Crystal, System, Method, Remark, log10 uptake rate on W(110) minus log10 uptake rate on Si3N4 at 250 °C, log10 uptake rate on W(110) minus log10 uptake rate on Si3N4 at 400 °C, log10 uptake rate on W(110) minus log10 uptake rate on Si3N4 at 550 °C
bare W(110) versus amorphous Si3N4 with 4.3 NH2 and 4.3 NH per nm², "initial uptake of MoCl5 after the inhibitor benzaldehyde (100 Pa; a layer with a one-molecule gap in each cell wherever it stays), precursor supplied at 10 Pa", transition-state theory on optB88-vdW//r2SCAN+rVV10 (no better than guessing on published processes), "r2SCAN+rVV10 missed its lab check on sticking probabilities; first steps on ideal surfaces, not a film's selectivity; one patch of a glass that a learned potential made; the slab has a lower form; this approach missed its lab check on selectivity; uptake on Si3N4 may be too high; uptake on W(110) may be too high", 0.0, 0.0, 0.4